We ran rVV10 on V$_{5}$Ru$_{2}$ intermetallic [C2/m, monoclinic] and found that its theoretical E$_{gap}$ is 0.00 eV. When dibarium silicide(010) [Pnma, orthorhombic] (thickness t = 10.5 Å) is calculated with r2SCAN, the theoretical E$_{gap}$ is 0.28 eV. When Ba$_{2}$Zr$_{3}$O$_{8}$ (barium zirconium oxide) [C2/m, monoclinic] is calculated with OFR2, the theoretical E$_{gap}$ is 3.93 eV. When CuAlSeTe(010) [Cc, monoclinic] (thickness t = 16.3 Å) is calculated with WC, the theoretical E$_{gap}$ is 1.31 eV. When the (010) surface of In2AlP3 [Cm] (12.2 Å film) is calculated with HSE06, the theoretical E$_{gap}$ is 1.86 eV. We ran HSE06 on the (10-10) surface of Y6AlTe2 [P-62m] (21.3 Å film) and found that its theoretical E$_{gap}$ is 0.00 eV. When NdPdGe$_{2}$ (neodymium palladium germanide) [Cmcm, orthorhombic] is calculated with HSE06, the theoretical E$_{gap}$ is 0.00 eV. When the (101) surface of NbW5Mo4 [P4/mmm] (12.4 Å film) is calculated with HSE06, the theoretical E$_{gap}$ is 0.00 eV.